Computed values

RPBE//r2SCAN+rVV10 gives an inhibitor layer of 1,3-dimethylimidazol-2-ylidene (bound by IMe → C5H7N2* + ½ H2) on bare tungsten(110) (1.48 nm² supercell) (remark: r2SCAN+rVV10 missed its lab check on layers' densities and losses; the full layer is bonded otherwise than a lone molecule) a saturation coverage θ_sat (filled until no sites remain or further molecules gain over 2.0 eV less than the first) of 3.4 molecules per nm². r2SCAN+rVV10 gives CF3COOH adsorbed on Co(0001) precovered with 1 ML H in fcc hollows (coverage 1.19 per nm², reacted: C2H2O2F3 (with H from the surface, on Co)) (remark: not checked against measurements; other products may be lower) a reactive adsorption energy relative to the gas-phase molecule (negative = exothermic) of -0.77 eV. LC-ωPBE-D3(BJ)/SMD//B3LYP-D4 predicts that Si-O bond breaking by HF2⁻ (aqueous, SiO_xN_y cluster model Si(NHSiH3)(OSiH3)(OH)-OSiH3) (3 additional explicit water molecules, 1 M etchant, associative mechanism) (remark: this method missed its lab check) has a Gibbs free energy of association of the separated reactants into the reactant complex at 25 °C of 21.1 kJ mol⁻¹, a G(TS1) − G(separated reactants) for Si–F formation at 25 °C of 50.0 kJ mol⁻¹, a Gibbs free energy of the first intermediate (adduct) relative to the separated reactants at 25 °C of 39.4 kJ mol⁻¹, a relative Gibbs energy of the adduct INT2 (25 °C, separated reactants as zero) of 37.6 kJ mol⁻¹, a ΔG(TS3, Si–O cleavage) vs. separated reactants at 25 °C of 50.4 kJ mol⁻¹ and a relative Gibbs energy of the post-reaction complex (25 °C, separated reactants as zero) of 22.3 kJ mol⁻¹. r2SCAN predicts that V_N near the Al2O3/GaN(0001) interface (1.5-Å depth in GaN relative to interface 1, (0001) (Ga-polar) GaN face adjoining Al2O3, bonded to 4 Ga atoms) (remark: one site in one model; shallow levels aren't counted; the defect moves or rebonds away from this site; includes a wider rearrangement of the stack) has an energetically favoured charge state with EF at the top of the GaN valence band of 3 e and a thermodynamically stable charge state at EF = E_CBM in GaN of 1 e. ωB97X-D3(BJ) gives gaseous ReCl5 (name: rhenium pentachloride) a Re Hirshfeld charge of 0.46 e, a lowest Hirshfeld partial charge on any Cl atom of -0.19 e, a Hirshfeld charge of the most positive chlorine atom of -0.03 e, a Hirshfeld spin population ρ_spin(Re) of 1.45, a minimum stockholder (Hirshfeld) spin population at an individual Cl atom of 0.05 and a highest chlorine atomic spin population (Hirshfeld) of 0.19. LAK + Landauer transport gives the Σ9 (110) twist grain boundary in fcc Ir (remark: the same calculation in r2SCAN missed its lab check) a specific resistance of 0.568 fΩ m², a mean reflection coefficient for electrons of 52.9 % and a Landauer G/A of 0.9321 ×10¹⁵ S/m². B2GP-PLYP-D3(BJ)//ωB97X-D3(BJ) predicts that the gas-phase dissociation AuMe(N2) → AuMe + N2 (remark: not checked against measurements) has a bond dissociation energy at 0 K of 0.63 eV. LC-ωPBE-D3(BJ)/SMD//B3LYP-D4 predicts that the cleavage of the Al–O bond by aqueous F⁻ in the Al(OH)F(H2O)-OAl(OH)2(H2O) cluster model of Al2O3 (1 M etchant, 3 more waters treated explicitly, bond from the metal to the incoming group forms first) (remark: this method missed its lab check; the change with temperature is unreliable; the metal has fewer neighbors than in many solids, so may react far more easily than its film; the metal may hold too few waters; ωB97M-V's barriers on metals are below measured ones; forms with a further bridge, which can be much lower, were left out) has a log10 of the Eyring rate constant per bond (s⁻¹) at 80 °C and 1 M etchant of 9.1.